r²SCAN on HSE06 geometries run on c-In2O3, O-site N, charge 0, spin 1/2, about C1 symmetry, nucleus: In with 5 O at 2.14 to 2.27 Å and 1 N at 2.18 Å, 2.18 Å from the atom with the most spin (remark: the isotropic part lacks core polarization) finished: ¹¹⁵In isotropic hyperfine constant = -160 MHz, anisotropic ¹¹⁵In hyperfine interaction constant b (A∥ = a + 2b) = -3.82 MHz
r²SCAN on HSE06 geometries run on InGaZnO4 (P2/m), F interstitial, Ga and Zn ordered in rows, charge 0, spin 1/2, about Cs symmetry, nucleus: In with 6 O at 2.16 to 2.25 Å, 5.15 Å from the atom with the most spin (remark: the isotropic part lacks core polarization) finished: ¹¹⁵In isotropic hyperfine constant = -8.87 MHz, anisotropic ¹¹⁵In hyperfine interaction constant b (A∥ = a + 2b) = 0.13 MHz